DFT results

crystal  space group  theory  remark  highest zone-center phonon frequency [cm-1]
Pd3Si  Pm-3m  SG4  without LO-TO splitting  251
PtCu₂Al  P4/mmm  EAM (force field)  doubtful: it relaxed to a cell whose proportions differ from the given one's by over 8%; without LO-TO splitting  302
Hf₃Nb₃Ru₄Ir₂  P4/mmm  GGA-PBEsol  without LO-TO splitting  194
Au2CuGa  P4/mmm  GGA-PBEsol  without LO-TO splitting  168
Ti₆CuGa₂  P6̄2m  MACE-MPA-0 (machine-learned potential)  without LO-TO splitting  233
BeAl2P2  P63/mmc  GGA-PBEsol  without LO-TO splitting  464
CdHg3S2Te2  R3m  GGA-PBEsol  without LO-TO splitting  264
Fe₄Co₃  I4/mmm  SevenNet-0 (machine-learned potential)  without LO-TO splitting  207